DFT results

Formula, Case, Functional, Remark, Result
C substituting for Si at the coincidence interface of tetragonal MoSi2(110) with β-Si3N4(0001), "solute coverage 1 atom per 0.53 nm², 3:1 coincidence cell, 29.9° rotation, Si3N4 strained 3.1% and 2.8%", r2SCAN, "not checked against measurements; an idealized interface, with no sites tried inside the Si3N4; the solute relaxes over 1 Å off that site", energy change on moving the solute from a substitutional site in bulk MoSi2 to the most stable segregation site -2.59 eV
"MoSi2 (C11b), (112)[1-10] symmetric tilt GB, Ta on Mo site", area per solute atom of 0.82 nm², r2SCAN, not checked against measurements, energy change on moving the solute from a substitutional site in bulk MoSi2 to the most stable segregation site -0.75 eV
Mo substituting for Si at the coincidence interface of tetragonal MoSi2(110) with TiN(001), "antisite replacing Si, d = 1.2 Å from the interface plane, antisite density 1/1.06 nm⁻², coincidence cell 6:12, twist 1.7°, ε(TiN) = 2.7%, -3.8%", r2SCAN, "not checked against measurements; an idealized interface, with no sites tried inside the TiN", ΔE_seg from a substitutional site in bulk MoSi2 (negative = attractive) -4.14 eV
S_Si substitutional defect at the coincidence-site interface of tetragonal-phase MoSi2(110) and N-terminated WC-structured TaN(0001), "substitutional on Si (1.1 Å from the interface plane, one solute per 0.71 nm²), 4:9 commensurate cells, misorientation 0.1°, TaN strains 2.8% and 2.5%", r2SCAN, "not checked against measurements; an idealized interface, with no sites tried inside the TaN; the solute relaxes over 1 Å off that site", ΔE_seg from a substitutional site in bulk MoSi2 (negative = attractive) -1.03 eV